Calculated properties

1. Tl2TiO3 [Pnma], holes: HSE06 + spin-orbit coupling thermoelectric power at 600 K and a carrier density of 1e+18 cm⁻³ 778 μV K⁻¹, thermoelectric power at 600 K and a carrier density of 1e+19 cm⁻³ 580 μV K⁻¹, thermoelectric power at 600 K and a carrier density of 1e+20 cm⁻³ 381 μV K⁻¹, thermoelectric power at 600 K and a carrier density of 1e+21 cm⁻³ 177 μV K⁻¹
2. orthorhombic Te2SeO7 [Pmn2_1], conduction electrons: r2SCAN + spin-orbit coupling thermoelectric power at 600 K and a carrier density of 1e+18 cm⁻³ -740 μV K⁻¹, thermoelectric power at 600 K and a carrier density of 1e+19 cm⁻³ -542 μV K⁻¹, thermoelectric power at 600 K and a carrier density of 1e+20 cm⁻³ -345 μV K⁻¹, thermoelectric power at 600 K and a carrier density of 1e+21 cm⁻³ -155 μV K⁻¹
3. monoclinic YSc3S6 [P2_1/m], holes: r2SCAN + spin-orbit coupling (remark: The undoped crystal's own electrons and holes change the coefficient by 10 μV/K or more up to 10¹⁸ per cm³ at 900 K, and the second set's often at heavier doping and lower temperature too. Those values hang on the gap, and on giving electrons and holes the same relaxation time. r2SCAN usually makes a gap too narrow. HSE06 gives these bands a gap of 1.55 eV) thermoelectric power at 600 K and a carrier density of 1e+18 cm⁻³ 557 μV K⁻¹, thermoelectric power at 600 K and a carrier density of 1e+19 cm⁻³ 360 μV K⁻¹, thermoelectric power at 600 K and a carrier density of 1e+20 cm⁻³ 172 μV K⁻¹, thermoelectric power at 600 K and a carrier density of 1e+21 cm⁻³ 32 μV K⁻¹
4. Sr2AuP [P21/m], electrons: r2SCAN + spin-orbit coupling (remark: The undoped crystal's own electrons and holes change the coefficient by 10 μV/K or more up to 10¹⁸ per cm³ at 900 K, and the second set's often at heavier doping and lower temperature too. Those values hang on the gap, and on giving electrons and holes the same relaxation time. r2SCAN usually makes a gap too narrow. HSE06 gives these bands a gap of 1.18 eV) thermoelectric power at 600 K and a carrier density of 1e+18 cm⁻³ -560 μV K⁻¹, thermoelectric power at 600 K and a carrier density of 1e+19 cm⁻³ -362 μV K⁻¹, thermoelectric power at 600 K and a carrier density of 1e+20 cm⁻³ -176 μV K⁻¹, thermoelectric power at 600 K and a carrier density of 1e+21 cm⁻³ -81 μV K⁻¹